First-principles data

Within r2SCAN shifted to the HSE06 gap, Li$_{2}$Mg$_{3}$NpS$_{6}$ (C2/m) is found to have a refractive index at 589 nm for light polarized at 12° to b of 2.36, a 589 nm refractive index along an indicatrix axis inclined at 14° to a of 2.37 and a RI at 589 nm (close to the ab-plane normal) of 2.42.
Al$_{2}$Cu$_{3}$Sr (Cmcm) was studied in DFT-r2SCAN, where its ρλ along the worst axis equals 21.1 ×10⁻¹⁶ Ω m².